{"formula": "bare Cu(111)", "case": "reaction [C2H5O]* + HfCl4 → Cl* + [C2H5O]HfCl3 at a full inhibitor layer of ethanol (bound by EtOH → C2H5O* + ½ H2; 4.7 per nm²), 1.48 nm² cell", "xc": "r2SCAN+rVV10", "d(Hf–O) of the reacting pair at the TS [angstrom]": 1.88, "d(Hf–Cl) of the reacting pair at the TS [angstrom]": 3.41, "d(Cl–Cu) of the reacting pair at the TS [angstrom]": 2.57}
{"formula": "amorphous HfO2 surface bearing 6.7 OH groups per nm²", "case": "reaction HfCl4 → HfCl3* + Cl* at a full inhibitor layer of (dimethylamino)trimethylsilane (bound by SiMe3(NMe2) + H* → SiC3H9* + C2H7N; 2.5 per nm²), less one molecule per cell,, 1.19 nm² cell", "xc": "r2SCAN+rVV10", "remark": "an unconfirmed saddle; one patch of a glass that a learned potential made", "transition-state Hf-O distance of the reacting pairs, shorter of the two [angstrom]": 2.10, "transition-state Hf-O distance of the reacting pairs, longer of the two [angstrom]": 3.30, "transition-state Cl-Hf distance of the reacting pairs, shorter of the two [angstrom]": 2.42, "transition-state Cl-Hf distance of the reacting pairs, longer of the two [angstrom]": 3.09}
{"formula": "bare Ru(0001) surface", "case": "reaction [C3H7O]* + HfCl4 → Cl* + [C3H7O]HfCl3* at a full inhibitor layer of isopropanol (bound by iPrOH → C3H7O* + ½ H2; 3.8 per nm²), less one molecule per cell,, 1.57 nm² cell", "xc": "r2SCAN+rVV10", "remark": "an unconfirmed saddle", "d(Hf–O) of the reacting pair at the TS [angstrom]": 1.98, "d(Hf–Cl) of the reacting pair at the TS [angstrom]": 3.09, "d(Cl–Ru) of the reacting pair at the TS [angstrom]": 2.49}
{"formula": "bare W(110) surface", "case": "reaction [C2H5O]* + Hf(NMe2)4 → NMe2* + [C2H5O]Hf(NMe2)3 (Hf(NMe2)4 = tetrakis(dimethylamido)hafnium) at a full inhibitor layer of ethanol (bound by EtOH → C2H5O* + ½ H2; 6.7 per nm²), 1.48 nm² cell", "xc": "r2SCAN+rVV10", "remark": "an inhibitor lifts off the surface, over an unknown barrier; an unconfirmed saddle", "d(Hf–O) of the reacting pair at the TS [angstrom]": 2.05, "d(Hf–N) of the reacting pair at the TS [angstrom]": 2.89, "d(N–W) of the reacting pair at the TS [angstrom]": 2.43}